Calculated properties

W-Mo-Pd compound WMoPd4 (P4/mmm) by GGA-PBEsol → in-plane ρλ product 5.509 10⁻¹⁶ Ω m², (ρλ)_c 10.23 10⁻¹⁶ Ω m², νH 0.304, isotropic aggregate VP 5.354 km s⁻¹, vt (polycrystal) 2.841 km s⁻¹, Debye temperature (elastic) 386.0 K
Hf-Ag-Pt-Zn compound HfAgPtZn (I-4m2) by r²SCAN → in-plane ρλ product 12.09 10⁻¹⁶ Ω m², (ρλ)_c 12.26 10⁻¹⁶ Ω m²
Hf-Nb-Ag compound HfNbAg (P4/nmm) by GGA-PBEsol → in-plane ρλ product 7.633 10⁻¹⁶ Ω m², (ρλ)_c 17.85 10⁻¹⁶ Ω m², νH 0.328, isotropic aggregate VP 4.394 km s⁻¹, vt (polycrystal) 2.225 km s⁻¹, Debye temperature (elastic) 281.6 K
Sc2RuPd (P4/mmm) by GGA-PBEsol → in-plane ρλ product 24.23 10⁻¹⁶ Ω m², (ρλ)_c 15.04 10⁻¹⁶ Ω m², νH 0.307, isotropic aggregate VP 5.491 km s⁻¹, vt (polycrystal) 2.897 km s⁻¹, Debye temperature (elastic) 378.4 K
gold tin antimonide Au2SnSb (R3m) by r²SCAN → in-plane ρλ product 10.81 10⁻¹⁶ Ω m², (ρλ)_c 8.647 10⁻¹⁶ Ω m²
palladium nickel silicide PdNi3Si2 (P4mm) by GGA-PBEsol → in-plane ρλ product 23.33 10⁻¹⁶ Ω m², (ρλ)_c 31.57 10⁻¹⁶ Ω m², νH 0.355, isotropic aggregate VP 6.102 km s⁻¹, vt (polycrystal) 2.891 km s⁻¹, Debye temperature (elastic) 424.9 K
V-Pt-Al compound VPtAl2 (P4/mmm) by vdW-DF2 → in-plane ρλ product 12.34 10⁻¹⁶ Ω m², (ρλ)_c 11.77 10⁻¹⁶ Ω m²
Pt (platinum), +1.5% biaxial strain in the (111) plane by MGGAC → in-plane ρλ product 4.408 10⁻¹⁶ Ω m², (ρλ)_c 3.289 10⁻¹⁶ Ω m²